formula  case  method  remark  ideal tensile strength change vs. pristine GB [%]
Bi substituting for Al at the Σ7 (321)[-111] symmetric tilt grain boundary in fcc Al  one Bi atom per 0.30 nm² of boundary, pulled along its normal at 0 K with the lateral lattice held, 52-site bicrystal 4.9 Å across at its narrowest with boundaries 14 Å apart  DFT-PBEsol  not checked against measurements; the boundary with Bi gave way in part first, so it may depend much on the loading steps  -14.9
Tl substituting for Au at the Σ7 (321)[-111] symmetric tilt grain boundary in fcc Au  one Tl atom per 0.32 nm² of boundary, pulled along its normal at 0 K with the lateral lattice held, 44-site bicrystal 5.1 Å across at its narrowest with boundaries 12 Å apart  DFT-r2SCAN  not checked against measurements; the boundary with Tl gave way in part first, so it may depend much on the loading steps  -33.8
substitutional Se at the Σ5(310)[001] symmetric tilt grain boundary in fcc Cu  one Se atom per 0.20 nm² of boundary, pulled along its normal at 0 K with the lateral lattice held, 40-site bicrystal 3.6 Å across at its narrowest with boundaries 12 Å apart  DFT-PBEsol  not checked against measurements  -29.1
interstitial nitrogen impurity at the Σ3 (111)[1-10] symmetric tilt grain boundary in body-centered cubic molybdenum  one N atom per 0.17 nm² of boundary, pulled along its normal at 0 K with the lateral lattice held, 30-site bicrystal 4.5 Å across at its narrowest with boundaries 14 Å apart  DFT-r2SCAN  not checked against measurements; the boundary with N gave way in part first, so it may depend much on the loading steps  -12.5
substitutional Ga at the Σ5(310)[001] symmetric tilt grain boundary in fcc Ag  one Ga atom per 0.27 nm² of boundary, pulled along its normal at 0 K with the lateral lattice held, 40-site bicrystal 4.1 Å across at its narrowest with boundaries 13 Å apart  DFT-r2SCAN  not checked against measurements; too small to tell from the scatter between runs  5.2
substitutional Th at the Σ5(210)[001] symmetric tilt grain boundary in fcc Ir  one Th atom per 0.17 nm² of boundary, pulled along its normal at 0 K with the lateral lattice held, 30-site bicrystal 3.9 Å across at its narrowest with boundaries 13 Å apart  RPBE  not checked against measurements; the clean boundary gave way in part first, so it may depend much on the loading steps  -21.4